Crystal; Space group; System; Method; Remark; Result
BiSbTe₃; P2/m, No. 10; electrons as charge carriers; HSE06 + spin-orbit coupling; -; "Seebeck coefficient α for a doping density of 1e+18/cm³ at 600 K 26 μV K⁻¹; Seebeck coefficient α for a doping density of 1e+19/cm³ at 600 K -69 μV K⁻¹; Seebeck coefficient α for a doping density of 1e+20/cm³ at 600 K -83 μV K⁻¹"
CdIn₄As₄Se; R3m, No. 160; electrons as charge carriers; r²SCAN + spin-orbit coupling; The undoped crystal's own electrons and holes change the coefficient by 10 μV/K or more up to 10¹⁸ per cm³ at 600 K and up to 10¹⁸ at 900 K, and the second set's often at heavier doping and lower temperature too. Those values hang on the gap, and on giving electrons and holes the same relaxation time. r2SCAN usually makes a gap too narrow. HSE06 gives these bands a gap of 0.35 eV; "Seebeck coefficient α for a doping density of 1e+18/cm³ at 600 K -113 μV K⁻¹; Seebeck coefficient α for a doping density of 1e+19/cm³ at 600 K -70 μV K⁻¹"
HfZr₂Pd₄Sb₄; I-42m, No. 121; electrons as charge carriers; HSE06 + spin-orbit coupling; -; "Seebeck coefficient α for a doping density of 1e+18/cm³ at 600 K -523 μV K⁻¹; Seebeck coefficient α for a doping density of 1e+19/cm³ at 600 K -336 μV K⁻¹; Seebeck coefficient α for a doping density of 1e+20/cm³ at 600 K -200 μV K⁻¹; Seebeck coefficient α for a doping density of 1e+21/cm³ at 600 K -93 μV K⁻¹"
SrAgSeF; P4/nmm; holes; HSE06 + spin-orbit coupling; -; "Seebeck coefficient α for a doping density of 1e+18/cm³ at 600 K 639 μV K⁻¹; Seebeck coefficient α for a doping density of 1e+19/cm³ at 600 K 442 μV K⁻¹; Seebeck coefficient α for a doping density of 1e+20/cm³ at 600 K 253 μV K⁻¹; Seebeck coefficient α for a doping density of 1e+21/cm³ at 600 K 108 μV K⁻¹"
Zn2SnO4; P4122; electrons; HSE06 + spin-orbit coupling; -; "Seebeck coefficient α for a doping density of 1e+18/cm³ at 600 K -411 μV K⁻¹; Seebeck coefficient α for a doping density of 1e+19/cm³ at 600 K -220 μV K⁻¹; Seebeck coefficient α for a doping density of 1e+20/cm³ at 600 K -73 μV K⁻¹"
weberite-type Ag₂ZnAlF₇; -; holes; HSE06 + spin-orbit coupling; The holes are so heavy that they may hop rather than move in bands, which the calculation assumes; "Seebeck coefficient α for a doping density of 1e+18/cm³ at 600 K 838 μV K⁻¹; Seebeck coefficient α for a doping density of 1e+19/cm³ at 600 K 639 μV K⁻¹; Seebeck coefficient α for a doping density of 1e+20/cm³ at 600 K 441 μV K⁻¹; Seebeck coefficient α for a doping density of 1e+21/cm³ at 600 K 240 μV K⁻¹"
rock-salt PbTe; Fm-3m, No. 225; holes; HSE06 + spin-orbit coupling; -; "Seebeck coefficient α for a doping density of 1e+18/cm³ at 600 K 80 μV K⁻¹; Seebeck coefficient α for a doping density of 1e+19/cm³ at 600 K 316 μV K⁻¹; Seebeck coefficient α for a doping density of 1e+20/cm³ at 600 K 222 μV K⁻¹; Seebeck coefficient α for a doping density of 1e+21/cm³ at 600 K 96 μV K⁻¹"
KAs₄O₆Br; P6/mmm, No. 191; holes; r²SCAN + spin-orbit coupling; -; "Seebeck coefficient α for a doping density of 1e+18/cm³ at 600 K 704 μV K⁻¹; Seebeck coefficient α for a doping density of 1e+19/cm³ at 600 K 505 μV K⁻¹; Seebeck coefficient α for a doping density of 1e+20/cm³ at 600 K 308 μV K⁻¹; Seebeck coefficient α for a doping density of 1e+21/cm³ at 600 K 122 μV K⁻¹"
MgC₂; P4₂/mnm, No. 136; electrons as charge carriers; HSE06 + spin-orbit coupling; -; "Seebeck coefficient α for a doping density of 1e+18/cm³ at 600 K -492 μV K⁻¹; Seebeck coefficient α for a doping density of 1e+19/cm³ at 600 K -296 μV K⁻¹; Seebeck coefficient α for a doping density of 1e+20/cm³ at 600 K -122 μV K⁻¹"
BaScS₂F; P4/mmm, No. 123; holes; HSE06 + spin-orbit coupling; -; "Seebeck coefficient α for a doping density of 1e+18/cm³ at 600 K 551 μV K⁻¹; Seebeck coefficient α for a doping density of 1e+19/cm³ at 600 K 354 μV K⁻¹; Seebeck coefficient α for a doping density of 1e+20/cm³ at 600 K 176 μV K⁻¹; Seebeck coefficient α for a doping density of 1e+21/cm³ at 600 K 82 μV K⁻¹"
ordered Ba₀.₅Ca₀.₅CO₃; P321, No. 150; holes; r²SCAN + spin-orbit coupling; -; "Seebeck coefficient α for a doping density of 1e+18/cm³ at 600 K 758 μV K⁻¹; Seebeck coefficient α for a doping density of 1e+19/cm³ at 600 K 559 μV K⁻¹; Seebeck coefficient α for a doping density of 1e+20/cm³ at 600 K 361 μV K⁻¹; Seebeck coefficient α for a doping density of 1e+21/cm³ at 600 K 162 μV K⁻¹"
NdBi₂O₄I; P4/mmm, No. 123; holes; HSE06; -; "Seebeck coefficient α for a doping density of 1e+18/cm³ at 600 K 680 μV K⁻¹; Seebeck coefficient α for a doping density of 1e+19/cm³ at 600 K 481 μV K⁻¹; Seebeck coefficient α for a doping density of 1e+20/cm³ at 600 K 285 μV K⁻¹; Seebeck coefficient α for a doping density of 1e+21/cm³ at 600 K 113 μV K⁻¹"